DFT results

MgNi₃B₂ (P6₂22) by r2SCAN meta-GGA => formation energy -0.39 eV per atom
Nb₄Co₄GaGe₃ (P4̄3m) by r2SCAN meta-GGA => formation energy -0.42 eV per atom
La₂SnO (P2₁/c) by r2SCAN meta-GGA => formation energy -2.02 eV per atom
NiIr₂Zn₂Ge₂ (P4/mmm) by r2SCAN meta-GGA => formation energy -0.22 eV per atom
NiCu₁₇Ge₂ (Pmm2) by r2SCAN meta-GGA => formation energy 0.01 eV per atom
GdV₃O₆ (P2₁2₁2₁) by r2SCAN meta-GGA => formation energy -2.94 eV per atom
La₂Ir₂O (Fd3̄m) by r2SCAN meta-GGA => formation energy -1.58 eV per atom
HfTaGaB₃ (Cmcm) by r2SCAN meta-GGA => formation energy -0.73 eV per atom
GdIn₃₁O₄₈ (P1) by r2SCAN meta-GGA => formation energy -1.86 eV per atom
Cs₂RbCuWTeS₄ (P2₁/m) by r2SCAN+rVV10 => formation energy -1.01 eV per atom
Li7Ag32AuF40 (P2) by r2SCAN meta-GGA => formation energy -1.47 eV per atom
Ba₂Ge (Pnma) by r2SCAN meta-GGA => formation energy -0.64 eV per atom
Ba₂TaAs₃ (Pnma), spin-unpolarized by r2SCAN+rVV10 => formation energy -1.09 eV per atom
RbGeBr₃ (R3m) by HSE06+D3 => formation energy -1.16 eV per atom
YBiO₃ (Ibca), spin-unpolarized by r2SCAN meta-GGA => formation energy -2.52 eV per atom
Ba₆Al₂O₉ (I4/m) by r2SCAN+rVV10 => formation energy -3.09 eV per atom
Ca₃Pd₄Pb₁₃ (P4₂/mmc) by r2SCAN meta-GGA => formation energy -0.31 eV per atom
Sc2Mn3Ge (Ama2) by r2SCAN meta-GGA => formation energy -0.37 eV per atom
CdGaAlSnAs₄ (I4̄) by HSE06 hybrid DFT => formation energy -0.34 eV per atom
Rb₂ZrTi₂O₇ (P2₁/m) by r2SCAN meta-GGA => formation energy -3.06 eV per atom
GdNb₁₅C₁₆ (Im3̄m) by r2SCAN meta-GGA => formation energy -0.60 eV per atom
KHf₄Ta₂N₉ (C2/m) by r2SCAN meta-GGA => formation energy -1.54 eV per atom
Ca3Sc2Si3O12 (Ia-3d) by HSE06 hybrid DFT => formation energy -3.31 eV per atom
Pb₁₇BiTi₆O₃₆ (Pm) by r2SCAN+rVV10 => formation energy -1.77 eV per atom